Calculated properties

formula	space group	theory	result
Mg8Ni4B	Fd-3m	r2SCAN meta-GGA	EFG Vzz (B) 0.00 ×10²¹ V/m²
Sr2CuAu4Sn3	P-4m2	r2SCAN meta-GGA	atomic volume 24 A^3/atom
AgCuZrTe3	C2/m	r2SCAN+rVV10	mh* (∥ b) 0.17 m₀; [10−1] hole mass 1.1 m₀; hole effective mass at 20° from the normal to the ab plane 1.6 m₀
C10H16Cu3N10Zn	P-1	HSE06 hybrid DFT	largest magnitude of the magnetisation integrated over one Cu-centred atomic sphere 0.70 Bohr magnetons
K3Au5Pb	Imma	r2SCAN meta-GGA	D(EF) 0.20 per eV per atom
ScInSnBr6	P312	r2SCAN+rVV10 shifted to the HSE06 gap	long-wavelength limit of the optical refractive index n∞ 2.14; electronic contribution to the dielectric constant 4.59; RI at 589 nm 2.28; Δn (long-wavelength limit) 0.080; optical anisotropy Δn (589 nm) 0.112; V-number 9.6
NH4AgMoS4	I-4	r2SCAN+rVV10 shifted to the HSE06 gap	long-wavelength limit of the optical refractive index n∞ 2.57; electronic contribution to the dielectric constant 6.60; RI at 589 nm 3.10; Δn (long-wavelength limit) 0.080; optical anisotropy Δn (589 nm) 0.019; direct absorption edge (α = 1 μm⁻¹) 2.34 eV
La2CdIn	Fm-3m	r2SCAN meta-GGA	atomic volume 31 A^3/atom
Rh12Ir3Cu	P4/mmm	r2SCAN meta-GGA	EFG Vzz (Cu) 1.25 ×10²¹ V/m²; ηQ(Cu) 0.00; Cu quadrupolar coupling magnitude 6.64 MHz; frequency of the uppermost Cu NQR line 3.32 MHz
Rb2BaCdAs2	Pmc2_1	r2SCAN+rVV10	formation energy -0.8 eV/atom
Sr2MgSnO5	Cmc2_1	r2SCAN meta-GGA	formation energy -2.6 eV/atom
Ag3Zn7Al2	P2/m	r2SCAN meta-GGA	spectral width of the hyperbolic regime 0.00 eV; average interband dielectric loss factor ε″ over the 800–2500 nm band 72
KPuMo2O8	P-3m1	r2SCAN meta-GGA	magnetic moment per atom 0.4 μ_B/atom
NbCo5	F-43m	r2SCAN meta-GGA	reflection dip wavelength λ_dip 490 nm; reflectance at the dip minimum 53 %
SrAg2F8	I-4	r2SCAN meta-GGA	G-modulus 9.7 GPa; tensile modulus 26.6 GPa; Poisson's ratio (μ) 0.37; ρ_calc 4.80 g/cc; modulus of hydrostatic compression 32.7 GPa; universal elastic anisotropy index 0.78
NiPdGe	P4/nmm	r2SCAN meta-GGA	D(EF) 0.15 per eV per atom
La2AgTe4	P2_1/m	r2SCAN+rVV10	DOS at the Fermi level (SOC included) 0.11 per eV per atom
Zr3GeO	Cmcm	r2SCAN meta-GGA	elastic stiffness C44 74.6 GPa; elastic stiffness C55 103 GPa; elastic stiffness C66 116 GPa
ZnMn3Nb2O9	P3c1	r2SCAN+U	spin splitting between the valence band edges 0.32 eV; energy of the other spin channel's band edge above the conduction band minimum 0.16 eV
RbYZnCl6	P-31c	r2SCAN+rVV10	mean Bader basin volume V_Bader of Rb 28.8 Å^3; mean Bader basin volume V_Bader of Y 13.9 Å^3; mean Bader basin volume V_Bader of Zn 10.4 Å^3; mean Bader basin volume V_Bader of Cl 33.3 Å^3
CaFeTeO6	P312	r2SCAN+U	site-resolved magnetic moment (Fe) 3.39 Bohr magnetons
Hf3Pd2Al7	R-3m	r2SCAN meta-GGA	number of 5d electrons per hafnium atom in filled states 3.1; hafnium 5d band centre (filled states only, Fermi level at zero) -1.92 eV; number of 4d electrons per palladium atom in filled states 9.3; palladium 4d band centre (filled states only, Fermi level at zero) -4.21 eV; number of 3p electrons per aluminum atom in filled states 2.3; aluminum 3p band centre (filled states only, Fermi level at zero) -3.81 eV
Co2Mn3S8	C2/m	r2SCAN meta-GGA	mean Bader basin volume V_Bader of Co 9.2 Å^3; mean Bader basin volume V_Bader of Mn 9.7 Å^3; mean Bader basin volume V_Bader of S 22.8 Å^3
rubidium hexafluoroniobate	R-3	r2SCAN with spin–orbit coupling	r2SCAN gap with SOC 6.12 eV